compound & system & functional & remark & surface-normal component of the infrared intensity per cell [km/mol] \\
\hline
α-cristobalite SiO2(101) with 4.9 single silanols per nm² & band of the O-H stretch of hydrogen-bonded OH bonded to Si (the lower in wavenumber of 2 such; one mode per cell) at the reacting site after the step O-Ru(EtCp)* + N2H4 → O-Ru(NHNH2)* + EtCpH (earlier: Ru(EtCp)(dmpd) binds at O-H and loses dmpd as Hdmpd; dmpd = 2,4-dimethylpentadienyl), 1.6 nm² cell & PBEsol & not checked against measurements; the product may have lower forms & 600 \\